Simulation summary

compound	system	theory	remark	gain ΔNs in sphere-integrated s-state occupation, referenced to the same atom in the defect-free system
reduced-density amorphous InGaZnO4 (ρ = 5.24 g cm⁻³)	In atom (with a share of the trapped electrons; neighbours O at 2.14, 2.14, 2.14 and 2.61 Å; nearest metal In at 2.86 Å; 1.62 Å from the defect) at an O vacancy with one H 2.6 Å away (charge -1; as H on metal; the missing O was bonded to 2 In and 2 Zn; the metals nearest to the vacant site are In at 1.6 Å, In at 2.0 Å, Zn at 2.2 Å, Zn at 2.3 Å and Ga at 3.4 Å)	DFT-r2SCAN	a learned potential made the glass; metals trap two of the electrons, and in HSE06 such forms are almost never as stable as charge +1	0.16
a-In-Zn-O (cation ratio In:Zn = 1:1)	In atom (with a share of the trapped electrons; neighbours O at 2.13, 2.17, 2.19 and 2.45 Å; nearest metal Zn at 2.73 Å; 1.84 Å from the defect) at an O vacancy (charge 0; the missing O was bonded to 2 In and 2 Zn; nearest metals Zn at 1.7 Å, In at 1.8 Å, In at 2.1 Å, Zn at 2.3 Å and Zn at 3.0 Å)	DFT-r2SCAN	a learned potential made the glass	0.11
amorphous In-Ga-Zn oxide (In:Ga:Zn = 2:3:1)	Ga atom (with a share of the trapped electrons; neighbours O at 1.90, 1.94 and 1.96 Å; nearest metal In at 2.65 Å; 4.07 Å from the defect) at interstitial H (charge -1; as a hydroxyl; nearest metals Ga at 2.3 Å, Ga at 2.4 Å, In at 2.7 Å, In at 2.8 Å and In at 3.0 Å)	DFT-r2SCAN	a learned potential made the glass; metals trap two of the electrons, and in HSE06 such forms are almost never as stable as charge +1; includes a lasting rearrangement of the glass	0.10
a-In-Ga-O (cation ratio In:Ga = 1:1)	Ga atom (with a share of the trapped electrons; neighbours O at 1.89, 1.93 and 1.96 Å; nearest metal In at 2.77 Å; 1.69 Å from the defect) at an O vacancy with one H 3.2 Å away (charge -1; as H on metal; the missing O was bonded to 3 In and 1 Ga; the metals nearest to the vacant site are Ga at 1.7 Å, In at 1.8 Å, In at 2.5 Å, Ga at 3.6 Å and Ga at 3.7 Å)	DFT-r2SCAN	a learned potential made the glass; metals trap two of the electrons, and in HSE06 such forms are almost never as stable as charge +1	0.13
amorphous oxide with a metal composition of In:Ga:Zn = 4:1:1	In atom (with a share of the trapped electrons; neighbours O at 2.05, 2.12 and 2.18 Å; nearest metal In at 2.81 Å; 3.8 Å from the defect) at interstitial H (charge -1; as a hydroxyl; nearest metals In at 2.6 Å, In at 2.6 Å, In at 2.7 Å, Ga at 3.1 Å and In at 3.1 Å)	DFT-r2SCAN	a learned potential made the glass; metals trap two of the electrons, and in HSE06 such forms are almost never as stable as charge +1; includes a lasting rearrangement of the glass	0.10
a-In-Zn-O (cation ratio In:Zn = 5:1)	In atom (with a share of the trapped electrons; neighbours O at 2.19, 2.21, 2.22, 2.49 and 2.55 Å; nearest metal In at 2.81 Å; 3.54 Å from the defect) at interstitial H (charge -1; as a hydroxyl; nearest metals Zn at 2.4 Å, In at 2.6 Å, In at 2.9 Å, In at 3.0 Å and In at 3.0 Å)	DFT-r2SCAN	a learned potential made the glass; the structure isn't a minimum in HSE06; it may ionize in a larger cell; metals trap two of the electrons, and in HSE06 such forms are almost never as stable as charge +1; includes a lasting rearrangement of the glass	0.11